Computed values

formula  space group  case  functional  calculated electronic band gap [eV]
orthorhombic AgLi2Pd3Sc6  No. 71  -  r²SCAN  0.00
tetragonal Mg2PbSb4Si  No. 82  under biaxial strain of +1.6% in the (001) plane  HSE12  0.81